{"compound": "rutile GeO2", "system": "Tc incorporated on the Ge sublattice, charge +1, spin 1, about C2h symmetry, nucleus: Ge with 6 O at 1.85 to 1.91 Å, 2.93 Å from the atom with the most spin, mean of 2 alike", "method": "PBEsol on HSE06 geometries", "remark": "the ground state is unsure; the isotropic part lacks core polarization", "isotropic ⁷³Ge hyperfine constant [MHz]": -21.3, "anisotropic ⁷³Ge hyperfine coupling constant b (A∥ = a + 2b) [MHz]": -0.54}
{"compound": "a-InGaZnO4 at a low density of 5.24 g/cm³", "system": "In atom (bonded to 5 O; to 4 O without the defect; 3.94 Å from the defect) at an O vacancy with one H 3.7 Å away (charge -1; as H on metal; the missing O was bonded to 1 In and 2 Zn; the metals nearest to the vacant site are In at 1.7 Å, Zn at 1.8 Å, Zn at 1.9 Å, Zn at 2.5 Å and Zn at 3.2 Å)", "method": "DFT (r2SCAN)", "remark": "such values missed their lab check, which had only other elements; a learned potential made the glass; metals trap two of the electrons, and in HSE06 such forms are almost never as stable as charge +1; the sign means little, as η is near 1", "¹¹⁵In NQCC (C_Q) [MHz]": -191, "quadrupolar asymmetry parameter η_Q": 0.91}
{"compound": "diamond cubic Si", "system": "defect pair of N at a substitutional site and B at a substitutional site, total magnetic moment 0 μB for q = 0 and 1 μB for q = -1", "method": "DFT (r2SCAN)", "remark": "from an extrapolated curve; such barriers missed their lab check, and real ones can be far lower", "classical hole trapping barrier from configuration-coordinate potential energy curves, defect charge -1 before capture [eV]": 0.99}
{"compound": "gas-phase dissociation Ti(CH2Ph)Cl3⁻ → Ti(CH2Ph)Cl2⁻ + Cl", "method": "ωB97M-V//ωB97X-D3(BJ)", "remark": "not checked against measurements", "energy change on dissociation at 0 K [eV]": 4.79}
{"compound": "amorphous gallium-zinc oxide (2:1 Ga:Zn)", "system": "O atom (of a hydroxyl; neighbours Zn at 1.98 Å (which has 4 O), Ga at 2.03 Å (5 O); H at 0.968 Å; 0.97 Å from the defect) at interstitial H (charge +1; as a hydroxyl; nearest metals Zn at 2.3 Å, Ga at 2.4 Å, Zn at 2.8 Å, Ga at 3.0 Å and Ga at 3.1 Å)", "method": "LAK ΔSCF on r2SCAN geometries", "remark": "a learned potential made the glass; without the cell's charged background, about 0.2 eV higher per unit of positive charge", "core-electron binding energy shift ΔCEBE of O 1s from the O mean in the defect-free film [eV]": 0.82}
{"compound": "V_O defect in the interface region of a-ZrO2 on a-SiO2", "system": "within a-ZrO2, 5.7 Å beyond interface 2, first shell of 3 Zr", "method": "hybrid DFT (HSE06)", "remark": "one site in one model; the glass itself may hold the carrier; this method missed its lab check", "E(-1/-2) − E_V, with E_V of amorphous SiO2 [eV]": 5.33, "separation between the amorphous SiO2 conduction-band edge and the -1/-2 trap level, E_C − E_t [eV]": 2.14}
{"compound": "GaF3(01-12) at its fivefold site", "system": "ligand transfer F* + TiCl4 → Cl* + TiFCl3, which hands Cl to a top Ga atom (originally bonded to 5 F), simulation cell with a 2.01 nm² cross-section parallel to the surface", "method": "r2SCAN+rVV10", "remark": "not checked against measurements", "ΔE of the deepest bound state found vs. the separated reactants [eV]": -2.15}
{"compound": "formation of Nb(SiCl2CH3)(CH3)2Cl2 from Nb(CH3)3Cl2 and SiCl2 via gas-phase insertion", "method": "transition-state theory with Eckart tunneling on PW6B95-D3(BJ)//ωB97X-D3(BJ)", "remark": "the same calculation in ωB97M-V missed its lab check on rates; a lower saddle may exist; may be far slower at low pressure", "log10 rate constant (cm3 molecule-1 s-1, 100 °C, high-P limit)": -16.2, "log10 rate constant (cm3 molecule-1 s-1, 200 °C, high-P limit)": -15.9, "log10 rate constant (cm3 molecule-1 s-1, 300 °C, high-P limit)": -15.7, "log10 rate constant (cm3 molecule-1 s-1, 400 °C, high-P limit)": -15.5}
{"compound": "product complex of the gas-phase ligand exchange Rh(acac)(cod) + Al(CH3)2Cl → Rh(cod)Cl + Al(acac)(CH3)2", "system": "singlet; acac: acetylacetonate, cod: 1,5-cyclooctadiene", "method": "r2SCAN-D4//ωB97X-D3(BJ)", "remark": "not checked against measurements", "enthalpy relative to the separated reactants at 298 K [kJ mol⁻¹]": -147.8}
{"compound": "wurtzite AlN", "space_group": "P63mc, no. 186", "system": "defect pair of an Al monovacancy and Ca incorporated on the Al sublattice, M_tot = 1 μ_B at q = -1, M_tot = 2 μ_B at q = -2, metastable state at q = -1", "method": "DD-r2SCAN", "remark": "may be a broken-symmetry spin state; the pair isn't bound at some charges", "generalised configuration coordinate offset ΔQ between the -1 and -2 charge states [amu^½ Å]": 1.37, "largest atom displacement on changing charge state, -1/-2 [Å]": 0.12}
{"compound": "cubic BAs", "space_group": "F-43m, no. 216", "system": "defect pair of Si incorporated on the B sublattice and an As antisite on the B site, charge -1, atom: As with 4 As at 2.38 to 2.72 Å and 1 Si at 2.52 Å, part of the defect", "method": "r2SCAN ΔSCF", "remark": "such values missed their lab check; one k-point can split like atoms by about 0.3 eV", "binding-energy shift of the As 3d photoemission peak from its position in the defect-free material [eV]": -1.42, "initial-state contribution to the As 3d core-level shift relative to the perfect crystal [eV]": -0.91, "core-hole screening component of the arsenic 3d XPS chemical shift vs. the defect-free crystal [eV]": -0.51}
{"compound": "amorphous phase of In-Ga-Zn-O with 2:3:1 cation stoichiometry", "system": "Ga atom (neighbours O at 1.83, 1.84 and 1.95 Å; H at 1.52 Å; nearest metal In at 3.11 Å; 1.52 Å from the defect) at an O vacancy holding two H (charge 0; as two H on metals; the missing O was bonded to 2 In and 2 Ga; nearest metals Ga at 2.2 Å, In at 2.3 Å, In at 2.4 Å, Ga at 2.5 Å and In at 3.4 Å)", "method": "DFT (r2SCAN)", "remark": "not checked against measurements; a learned potential made the glass; with the core hole its sign may differ", "Ga 1s XPS binding energy shift (initial-state approximation) referenced to the mean of all Ga sites in the defect-free film [eV]": 0.08, "defect-induced initial-state shift in the Ga 1s binding energy of the same atom [eV]": -0.18}
{"compound": "interstitial boron atom at the commensurate interface between tetragonal MoSi2(110) and the Ta-terminated (0001) surface of WC-type TaN", "system": "solute coverage 1 atom per 0.71 nm², 4:9 coincidence cell, 0.1° rotation, TaN strained 2.8% and 2.5%", "method": "DFT (r2SCAN)", "remark": "not checked against measurements; an idealized interface, with no sites tried inside the TaN", "most negative segregation energy from an interstitial site in bulk MoSi2 (negative if segregation is favoured) [eV]": -1.83}
{"compound": "polar orthorhombic (Pca21) HfO2 with Be on 3.12% of the cation sites and compensating vacancies on 1.56% of the O sites", "system": "(111) film at -2% biaxial strain, one quasi-random Hf31BeO63 cell, uniform polarization reversal with oxygen crossing the cation planes, through Pbcm", "method": "HSE06 on r2SCAN+rVV10 geometries", "calculated energy gap (at the transition state) [eV]": 4.89}
{"compound": "La/P-codoped Hf0.5Zr0.5O2 in the antipolar Pbca phase, 3.12 cation% La and 3.12 cation% P", "system": "cell and ions relaxed to zero stress, single Hf15Zr15LaPO64 SQS cell", "method": "DFT (r2SCAN)", "remark": "not checked against measurements", "shortest edge length of the pseudo-cubic unit cell [Å]": 5.045, "second-longest pseudocubic lattice parameter [Å]": 5.120, "largest of the three pseudocubic cell lengths [Å]": 5.281}
{"compound": "pristine rutile SnO2(110) after substitution of 2 Br for each of 0.8 O/nm²", "system": "reaction O(surface) + 2 HBr(g) → 2 Br(surface) + H2O(g), simulation cell with a 1.29 nm² cross-section parallel to the surface", "method": "RPBE//r2SCAN+rVV10", "remark": "not checked against measurements; sensitive to the slab's thickness", "coverage-averaged reaction energy, 0 → this coverage [eV]": -1.53}
{"compound": "hydroxyl-covered α-Al2O3(0001) bearing 5.1 bridging and 5.1 terminal OH per nm²", "system": "C atom (in C4H13N2Si; bonded to 3 H and N; one of 4 alike) of the adsorbed product of the step O-H* + SiH(NMe2)3 → O-SiH(NMe2)2* + HNMe2, surface coverage 0.73 nm⁻²", "method": "PBEsol ΔSCF on r2SCAN+rVV10 geometries", "remark": "its lab check passed, but had no case like this; the product may have lower forms", "BE(C 1s) relative to E_vac of the surface prior to adsorption (single-line experimental calibration) [eV]": 290.60}
{"compound": "rutile TiO2", "space_group": "P42/mnm, no. 136", "system": "Rh incorporated on the Ti sublattice, charge +1, spin 1, about Cs symmetry, nucleus: O with 1 Rh at 1.82 Å and 2 Ti at 2.15 to 2.16 Å, 1.82 Å from the atom with the most spin", "method": "hybrid DFT (HSE06)", "¹⁷O hyperfine coupling (A_xx + A_yy + A_zz)/3 [MHz]": -16.0, "anisotropic ¹⁷O hyperfine coupling constant b (A∥ = a + 2b) [MHz]": -20.9, "eQV_zz/h at the ¹⁷O nucleus [MHz]": -3.81, "electric field gradient asymmetry parameter": 0.57, "atomic spin population (Voronoi partitioning) [electrons]": 0.420, "integrated s spin density inside the atomic PAW sphere [electrons]": 0.007}
{"compound": "O/Rh(211) (EtCp precoverage 1.7 nm⁻²)", "system": "1.78 nm² of surface per periodic cell", "method": "optB88-vdW//rev-vdW-DF2", "remark": "the same calculation in rev-vdW-DF2 missed its lab check on clean surfaces; the clean surface's cell may differ in width", "ΔΔE_ads vs. clean surface (positive = weaker binding) [eV]": -0.19}
{"compound": "hydroxylated (001)-oriented monoclinic ZrO2 surface with 7.5 × 10¹⁴ bridging OH/cm²", "system": "band of the symmetric Zr-O stretch of OH bonded to Hf and two Zr (one mode per cell) at the reacting site after the step O-H* + HfCl4 → O-HfCl3* + HCl, cell covering 1.1 square nanometres", "method": "rev-vdW-DF2", "remark": "the product may have lower forms", "bond length averaged over the stretching bonds [Å]": 2.272}
{"compound": "amorphous phase of In-Ga-Zn-O with 1:1:4 cation stoichiometry", "system": "Zn atom (neighbours O at 1.95, 1.97, 2.04 and 2.05 Å; nearest metal Zn at 2.84 Å; 6.15 Å from the defect) at an O vacancy holding one H (charge 0; as H on metal; the missing O was bonded to 1 In and 2 Zn; nearest metals Zn at 1.8 Å, Zn at 1.9 Å, In at 2.5 Å, Zn at 2.8 Å and In at 3.0 Å)", "method": "HSE06 on r2SCAN geometries", "remark": "a learned potential made the glass; this form is never the stable one in HSE06", "local s spin magnetization inside the PAW sphere [electrons]": 0.002, "p component of the local spin magnetization in the PAW sphere [electrons]": 0.002, "net spin of d character in the atom's projector augmented-wave sphere [electrons]": 0.001}
{"compound": "perovskite BaTiO3 with 1 La for Ba and 1 Al for Ti in 8 formula units", "system": "one quasi-random cell, stress-free, space group R3m, pseudocubic axes a ≤ b ≤ c", "method": "DFT (LDA)", "remark": "not checked against measurements; includes local shifts around the defects", "average a-axis polar displacement of titanium atoms [Å]": 0.033, "average polar displacement of Ti along b [Å]": 0.033, "site-averaged Ti polar displacement δ_c [Å]": 0.033}
{"compound": "amorphous phase of In-Ga-Zn-O with 2:1:2 cation stoichiometry", "system": "In atom (bonded to 6 O; to 5 O without the defect; 3.75 Å from the defect) at interstitial H (charge -1; as H on metal; nearest metals Zn at 1.7 Å, Zn at 1.7 Å, In at 3.2 Å, In at 3.2 Å and Zn at 3.5 Å)", "method": "HSE06 on r2SCAN geometries", "remark": "such values missed their lab check, which had only other elements; a learned potential made the glass; usually not the lowest form at this charge", "¹¹⁵In NQCC (C_Q) [MHz]": -251}
{"compound": "reaction Ru(PhEt)(chd)* → Ru(cyclo[C(CH2CH2)CHCHCHCHCH])(chd)* + H* on Ru(10-15) precovered with 5.9 NH per nm²", "system": "1.69 nm² cell, PhEt: ethylbenzene, chd: 1,3-cyclohexadiene", "method": "harmonic transition-state theory on optB88-vdW//rev-vdW-DF2", "remark": "the same calculation in rev-vdW-DF2 missed its lab check on clean surfaces' barriers; a bond is so stretched that an adsorbate may be little more than its pieces; the layer rearranges into a higher form than its reference, and a lower one may exist; an adsorbate's ring lies on the surface, and has nearly left its metal; it may split as it lands; the search may have missed a lower arrangement of the layer; may be too fast, as any rise to the separated fragments isn't counted", "log10 k_fwd (s⁻¹) at 200 °C": 2.8, "log10 k_fwd (s⁻¹) at 300 °C": 4.5, "log10 k_fwd (s⁻¹) at 400 °C": 5.6}